Simulation summary

orthorhombic ZnBeSe₂ in No. 33 by HSE06 -> calculated minimum vertical gap between the valence and conduction bands 3.70 eV
PbSb2O6-type calcium metaantimonate by a learned potential, on slabs that it relaxed and DFT didn't -> ⟨γ⟩_Wulff (MLIP-relaxed slabs, not DFT-relaxed) 1.20 J/m2, fractional contribution of the dominant facet family to the Wulff surface area, using MLFF-relaxed rather than DFT-relaxed slabs 84 %, flatness of the equilibrium crystal shape from slabs relaxed with a machine-learning potential rather than DFT 1.39, Wulff shape elongation (MLIP-relaxed slabs, no DFT relaxation) 1, Wulff shape sphericity (MLIP-relaxed slabs, no DFT relaxation) 0.90